First-principles data

* MgZnO2 in No. 156, ordering with P3m1 symmetry, 50% of pairs unlike: DFT-r2SCAN (remark: doubtful: it includes the strain energy of another functional's geometry) relative energy vs. the P3m1 ordering with 38% heteroatomic pairs -1.726 meV per atom